We ran r²SCAN+rVV10 on a surface Ru atom (bonded to 9 Ru, and to O of the adsorbate; 1.2 Å below the adsorbate-free surface's top heavy atom) beside intact adsorbed BuOH on (2×2)-O_hcp/Ru(0001) at θ_O = 0.25 (coverage 0.99 per nm²) and found that its shortest Ru–Ru bond length is 2.58 angstrom, its d_max(Ru–Ru) is 2.72 angstrom and its Ru–O(ads) bond length is 2.24 angstrom.